Calculated properties

compound, symmetry, system, method, remark, result
monoclinic Sn₂CaGe₂O₉, C2, -, DFT (PBEsol), -, energy of mixing from CaGe4O9 and CaSn4O9 in the C2 structure 44.39 meV/atom
tetragonal Ir₄Sc₂Mg₂B, I4/mmm, -, r2SCAN+SOC, doubtful: it includes the strain energy of another functional's geometry, energy of formation -0.73 eV/atom
Hf2PtS6, C2/m, -, r2SCAN+D3(BJ), doubtful, hole mass (harmonic mean over directions) 0.645 m_e
cubic Nb₄Na₃KO₁₂, Im-3m, -, SevenNet-l3i5+D3(BJ) (machine-learned potential), -, energy of formation -2.44 eV/atom
beta′-Mg₉Si₅, -, "nickel substituting for magnesium (11-fold site), 1 in every 18 substituted", DFT (PBEsol), -, density of states within about 0.4 eV of the Fermi level 0.252 states/eV per atom
Ag2InAlTe4, I-4, "Cd substituting for In, 1 in 5", vdW-DF3-opt1, -, calculated widest gap near the Fermi level 0.580 eV; calculated gap between filled and empty levels 0.000 eV
monoclinic InLa₂SrN, P2/m, "germanium substituting for indium, 1 in every 6 substituted", HISS, -, density of states within about 0.4 eV of the Fermi level 0.254 states/eV per atom
monoclinic Na₂HSI, P2₁/m, "neutral iodine vacancy defect, 40 atoms per supercell", TASK, -, largest spin moment on one atom 0.006 μB
monoclinic IrTiZr, C2/m, "hafnium substituting for zirconium, 1 in every 12 substituted", hybrid DFT (HSE06), -, density of states within about 0.4 eV of the Fermi level 0.547 states/eV per atom
tetragonal InCo₄Se₈, I-4m2, "sulfur substituting for selenium (3-fold site), 1 in every 16 substituted", hybrid DFT (HSE06), -, density of states within about 0.4 eV of the Fermi level 0.324 states/eV per atom
orthorhombic Cu₃Ag₂Pt(110) surface, Pmmm, 6.6 Å slab, DFT (r2SCAN), -, work function 4.78 eV
tetragonal PdRuZr₂, P4/mmm, "neutral antisite ruthenium on the zirconium sublattice, pure-element reservoirs, 32-atom supercell", hybrid DFT (HSE06), doubtful: it includes the strain energy of another functional's geometry, defect formation energy 0.73 eV